First-principles data

crystal  case  theory  remark  binding energy E_b of the carbon 1s level with respect to the vacuum level of the surface without adsorbates (calibrated to one measured line) [eV]
bare monoclinic-phase HfO₂ (1̄11) substrate  C atom (bonded to 3 H and N; one of 4 alike) of intact adsorbed SiMe2(NMe2)2, at a coverage of 0.76/nm²  PBEsol ΔSCF on r²SCAN+rVV10 geometries  its lab check passed, but had no case like this; at best metastable, as a reacted form is lower  291.01